Computed values

formation of NiH(GeH3)Cl2 from NiCl2 and GeH4 by gas-phase oxidative addition by ωB97X-D3(BJ) -> q_Hirshfeld(Ni) in the first reactant 0.41 e, r(Ge-H) for the reacting bond of reactant 2 1.53 Å, Mayer's bond order for the reacting germanium-hydrogen bond in the second-listed reactant 0.96, Hirshfeld charge on Ge in the second reactant 0.24 e